Simulation summary

Crystal; Symmetry; System; Method; Remark; Result
C4Ta2WZr; Cmmm; on the lattice of Ta2WTiC4; r2SCAN meta-GGA; -; density of states within about 0.2 eV of the Fermi level 0.270 states/eV per atom
HgSeTeZn; I212121; at 8 GPa; r2SCAN meta-GGA; -; volume 25.5 Å³ per atom
CsH4K3S4; R3m; -; PBEsol+D3(BJ); doubtful: it includes the strain energy of another functional's geometry; formation energy -0.86 eV per atom
Tl2SnPbBr6; R3; -; DFT (PBEsol); -; "hole mass (harmonic mean over directions) 0.312 m_e; shear modulus (Hill average) 4.26 GPa; Young's modulus (Hill average) 11.96 GPa; elastic constant C11 28.27 GPa; elastic constant C12 20.97 GPa"
Ba2AgCuBi2; P-6m2; -; HSE06 hybrid DFT; -; volume 32.5 Å³ per atom
K4ZnBiSb; R3m; -; r2SCAN meta-GGA; -; volume 43.8 Å³ per atom
ordered Mg0.75Zn0.25O; Cmmm; +3.6% biaxial strain in the (001) plane; rigid-ion Morse (force field); -; "energy relative to the unstrained cell 24.78 meV/atom; mean in-plane stress, positive in tension 11.14 GPa"
Cd8Ni3Pd; Pm-3m; on the lattice of Ni3PdIn8; WC; -; calculated band gap 0.00 eV